Computed values

## hexagonal HfZr₂N₃ [#187], -0.5% biaxial strain in the (0001) plane
AM05 results
electronic DOS in a window of about ±0.4 eV centered on the Fermi energy: 0.253 states/eV per atom

## rhombohedral PdAu [#166], +1.5% biaxial strain in the (0001) plane
DFT (PBEsol) results
unit-cell parameter a: 2.860 Å
c-axis lattice parameter: 13.52 Å
D_calc: 15.78 g/cc
mean nearest-neighbor separation: 2.794 Å
d_min(Au–first shell): 2.794 Å
longest Au–X distance (X = first-shell neighbor): 2.860 Å